Task: estimate the PBE+D3(BJ) result for 2H-stannic sulfide (under 3 GPa pressure).
Answer: lowest optical phonon at the zone centre (negative if imaginary) 209.3 cm⁻¹ and mean electronic relative permittivity 9.389
In the lab, SnS2 (P-3m1) at ambient pressure shows an electronic permittivity of 7.6 (in the basal plane, infrared reflectivity).

Q: What does PBE give for Cd₂SSe in Pmn2₁?
A: The lowest optical phonon at the zone centre (negative if imaginary) is 38.60 cm⁻¹.

Q: What does PBE give for CuIn₂Sn in Fm3̄m?
A: The lowest optical phonon at the zone centre (negative if imaginary) is -30.81 cm⁻¹.

Task: estimate the PET-OMat-S (machine-learned potential) result for TiN (titanium(III) nitride) (+1.5% (110) biaxial strain).
Answer: lowest optical phonon at the zone centre (negative if imaginary) 450.0 cm⁻¹